1. wurtzite GaN [P63mc], Mg on Ga's site next to P on N's site, charge 0, spin 1/2, about C3v symmetry: r²SCAN on HSE06 geometries N↑ − N↓ summed over all Ga atoms 0.03 electrons, N↑ − N↓ summed over all Mg atoms 0.05 electrons, N↑ − N↓ summed over all N atoms 0.43 electrons, N↑ − N↓ summed over all P atoms 0.49 electrons